Computed values

the Cu vacancy on Al-terminated C2/m CuAl(11-1) (surface atoms displaced to the most stable 1×1 structure found, β = 125° setting) was studied in r2SCAN (remark: not checked against measurements; another, rearranged cut of this plane is lower; this form of the face wouldn't be stable in equilibrium), where its effective formation energy (against the bulk, stoichiometric crystal at 300 °C) equals -0.28 eV.

Within rev-vdW-DF2, the reaction Rh(EtCp)(cod)(g) → Rh(s) + 39/4 C(s) + 21/4 CH4(g) (cod: 1,5-cyclooctadiene) (remark: this method missed its lab check, putting depositions too far uphill) is found to have an electronic reaction energy of -5.40 eV, a reaction free energy with each gas at 1 bar (200 °C) of -8.44 eV, a reaction free energy with each gas at 1 bar (300 °C) of -9.00 eV and a reaction free energy with each gas at 1 bar (400 °C) of -9.54 eV.

Pt on Si's site in GeSi3 (space group P-4m2) (an ordered alloy, on the 1c site with 4 Si neighbours at a mean 2.36 Å) was studied in HSE06 (remark: this method missed its lab check), where its highest stable charge equals 1 e and its lowest stable charge equals -1 e.

the reaction of NH3 with Si(OH)3–OSi(OH)3 (model compound for SiO2) that cleaves the Si–O linkage in aqueous solution (associative pathway, 3 additional explicit waters, etchant concentration 1 mol/L) was studied in LC-ωPBE-D3(BJ)/SMD//B3LYP-D4 (remark: this method missed its lab check; the change with temperature is unreliable), where its log10 of the Eyring rate per bond in s⁻¹ (80 °C, 1 mol/L of etchant) equals -3.9.

trisilylamine adsorbed on chlorinated monoclinic HfO2(-111), with 2.3 terminal Cl and 6.9 bridging Cl per nm² (intact molecule, surface coverage 0.76 nm^-2) was studied in RPBE-D3//r2SCAN+rVV10 (remark: not checked against measurements), where its adsorption energy (negative if bound) equals -0.45 eV.

Within optB88-vdW//rev-vdW-DF2, NH3 on Al/Ir-terminated IrAl(110) (remark: the same calculation in rev-vdW-DF2 missed its lab check) is found to have an adsorption energy (negative if bound) of -0.89 eV.

An F atom (bonded to Mo, and to Mo of the surface; F-Mo 1.96 Å, F-surface Mo 2.23 Å; one of 2 alike) of intact adsorbed MoF6 on bare Mo(110) (coverage 0.89 per nm²) was studied in RPBE ΔSCF on r2SCAN+rVV10 geometries (remark: its lab check passed, but had no case like this; at best metastable, as a reacted form is lower), where its core-level F 1s binding energy (from the Fermi level, calibrated to one measured line) equals 684.89 eV.

Within CCSD(T)//ωB97X-D3(BJ), the electron-impact fragmentation of CHI gas into the cation CI⁺ and the atomic anion H⁻ (remark: not checked against measurements; a ground state's spin is unsure; spin-contaminated) is found to have a thermochemical threshold energy at 0 K of 11.07 eV.